orthorhombic Ag3CuAl8 (#21), biaxially strained by +1.6% in the (001) plane, cell otherwise fixed | DFT (PBE) | mean in-plane stress, positive in tension: 2.855 GPa
tetragonal Nb2MnFe (#123) | LAK (remark: doubtful: it includes the strain energy of another functional's geometry) | energy of formation: 0.27 eV per atom
Zn4SSe2Te (P3m1) | DFT-LDA (remark: without LO-TO splitting) | top optical phonon: 334 cm⁻¹
orthorhombic ordered Si0.5Sn0.5 (#69), -1.2% biaxial strain parallel to (010) | DFT (PBEsol) | lowest optical phonon at the zone centre (negative if imaginary): 62.44 cm⁻¹
tetragonal Co3Ni3Cd2C2 (#99) | DFT-LDA | density of states within about 0.2 eV of the Fermi level: 0.733 states/eV per atom | largest spin moment on one atom: 0.001 μB
tetragonal PbGe4 (#119) | DFT (PBE) | volume: 27.7 Å³ per atom
TaRuCN (P3m1) | PET-OMat-S (machine-learned potential) | shear modulus (Hill average): 48.00 GPa | Young's modulus (Hill average): 135.1 GPa | elastic constant C11: 311.5 GPa | elastic constant C12: 180.9 GPa | elastic constant C13: 185.4 GPa | elastic constant C33: 521.6 GPa
orthorhombic Sn2AsF (#31), 1 GPa | rev-vdW-DF2 | longest distance from As to its first shell of neighbours: 2.778 Å | change in volume: -3.515 %
tetragonal NiHgPb4 (#97) | DFT (PBEsol) (remark: without LO-TO splitting) | top optical phonon: 179 cm⁻¹
cubic PbHF (#216) | LAK | energy of formation: -1.17 eV per atom
cubic ordered Ba0.75Sr0.25O (#221) | RPBE | volume: 21.6 Å³ per atom
cubic Zn3AsSb (#221) | DFT (PBEsol) (remark: doubtful) | density of states within about 0.2 eV of the Fermi level: 0.907 states/eV per atom
rhombohedral Fe3AsO7 (#160) | PBE+U | largest spin moment on one atom: 4.260 μB
KTlBr2 (P-3m1) | HSE03 | computed smallest direct gap: 3.943 eV
monoclinic Te2SnO6 (#14) | PW91 (remark: doubtful) | hole mass (harmonic mean over directions): 2.890 m_e
rhombohedral Zn7S4Se3 (#160), R3m-type order, 29% pairs of dissimilar atoms | DFT (PBE) | hole mass (harmonic mean over directions): 0.360 m_e